DFT results

r²SCAN+rVV10 gives NaICl2 (R-3m) a mean electron effective mass of 0.61 electron masses.

r²SCAN predicts that Mo5 Ta1 W2 (I4/mmm, tetragonal) has a plasma frequency of 7.48 eV, a rms Fermi velocity of 8.83 ×10⁵ m/s and a resistivity times mean free path of 8.11 ×10⁻¹⁶ Ω m².

r²SCAN gives ZrRh4Zn2Sn (P4/mmm) an electrons per atom (filled shells, Zr 4d) of 3.0, a band centre from the Fermi level (filled shells, Zr 4d) of -3.35 eV, an electrons per atom (filled shells, Rh 4d) of 8.6, a band centre from the Fermi level (filled shells, Rh 4d) of -2.90 eV, an electrons per atom (filled shells, Zn 3d) of 10 and a band centre from the Fermi level (filled shells, Zn 3d) of -7.51 eV.

r²SCAN+rVV10 predicts that C20H16Cd2N10O16 (P-1, triclinic) has a mean Bader charge (Cd) of 1.42 e, a mean Bader charge (C) of 0.58 e, a mean Bader charge (O) of -0.88 e, a mean Bader charge (N) of -0.46 e and a mean Bader charge (H) of 0.27 e.